Computed values

| compound | symmetry | system | functional | remark | substitution energy E_sub [eV] |
|---|---|---|---|---|---|
| Mn3ZnC2 | P63/mmc | Ni substituting for Mn (3-fold site), 1 in 24 | GGA-PBEsol | - | 0.43 |
| K2NiF4-type Ca₂SiO₄ | I4/mmm | potassium substitutional on calcium, 1/10 substitution | GGA-PBEsol | - | 5.11 |
| B₃P₂Sb | Imm2 | gallium substitutional on boron (next to 3 P and 1 Sb), 1/27 substitution | OFR2 | doubtful: it includes the strain energy of another functional's geometry | 0.96 |
| Fe-Al compound Fe₃Al | Fm3̄m | antimony substitutional on iron (next to 8 Fe), 1/24 substitution | PET-OMat-S (machine-learned potential) | - | 1.04 |
| Ti2Mn2Ir2GaSi | P-4m2 | Sn substituting for Si, 1 in 4 | GGA-PBEsol | - | 1.66 |
| Pt3Ge2 | Cmcm | Sc substituting for Pt (10-fold site), 1 in 18 | HSE | - | -1.14 |
| delafossite ScCuO₂ | R3̄m | lanthanum substitutional on scandium, 1/13 substitution | r2SCAN+rVV10 | - | 1.50 |
| Zn₆SSe₅ | Pmm2 | indium substitutional on zinc (site 3 of 4), 1/24 substitution | GGA-PBEsol | - | 1.53 |